Mn5VC2 in No. 11
functional: r2SCAN
cell volume per atom: 11 Å^3/atom

NbScSe4 in No. 13
functional: r²SCAN+rVV10
cell volume per atom: 24 Å^3/atom

OsRe4C in No. 166
functional: r2SCAN
cell volume per atom: 13 Å^3/atom

MgCu2SiTe4 in No. 12
functional: r²SCAN+rVV10
cell volume per atom: 26 Å^3/atom

TiZr3N5 in No. 194
functional: r2SCAN
cell volume per atom: 12 Å^3/atom

Hg2OS in No. 1
functional: r²SCAN+rVV10
cell volume per atom: 21 Å^3/atom

ScBiSe3 in No. 11
functional: r²SCAN+rVV10
cell volume per atom: 27 Å^3/atom

CaBeC2O6 in No. 15
functional: r2SCAN
cell volume per atom: 10 Å^3/atom

SnGeSiS6 in No. 2
functional: r²SCAN+rVV10
cell volume per atom: 24 Å^3/atom

BiSb2Se5 in No. 12
functional: r²SCAN+rVV10
cell volume per atom: 28 Å^3/atom

SnY3H4 in No. 123
functional: r2SCAN
cell volume per atom: 15 Å^3/atom

Fe13Mn3 in No. 38
functional: r2SCAN
cell volume per atom: 12 Å^3/atom

BaYO4B in No. 38
functional: r2SCAN
cell volume per atom: 15 Å^3/atom

MoMnC in P21/c
functional: r2SCAN
cell volume per atom: 12 Å^3/atom

RuGaO4 in No. 18
functional: HSE06
cell volume per atom: 10 Å^3/atom

Co2Sr3O5Br2 in No. 68
functional: r²SCAN+U+rVV10
cell volume per atom: 16 Å^3/atom